| formula | symmetry | theory | remark | net spin moment [μB per atom] |
|---|---|---|---|---|
| YGaI | P-3m1 | r2SCAN+D4 | - | 0.00 |
| Ti9C6Sb2 | C2/m, monoclinic | r2SCAN | the magnetic order is undecided | 0.03 |
| PtGe15O32 | C2, monoclinic | r2SCANh | - | 0.00 |
| Fe3NiAl4 | P4/mmm | r2SCAN | - | 0.00 |
| Be8Hf9Te8 | Pmm2 | r2SCAN+rVV10 | - | 0.00 |
| malayaite (CaSnSiO5) | - | r2SCAN+rVV10 | - | 0.00 |
| Co2Ni3Pt9 | P2/m, monoclinic | r2SCAN | the magnetic order is undecided | 0.71 |
| BaLa9Al2N8 | P4mm | r2SCAN | the magnetic order is undecided | 0.03 |
| WPd3 | P63/mmc, hexagonal | r2SCAN | - | 0.00 |
| PdZn3 | I4/mmm, tetragonal | r2SCAN | - | 0.00 |
| LaNiO3 | R-3c, rhombohedral | r2SCAN+U | - | 0.20 |
| Hf3PdGe3 | C2/m, monoclinic | r2SCAN | - | 0.00 |
| TiVN2 | R-3m | PBEsol | - | 0.00 |
| BaTaO3 | Pm-3m, cubic | r2SCAN | - | 0.00 |
| FeSb2O4 | P42/mbc, tetragonal | r2SCAN+U | - | 0.00 |
| PtCuSi2 | P21/m, monoclinic | r2SCAN | - | 0.00 |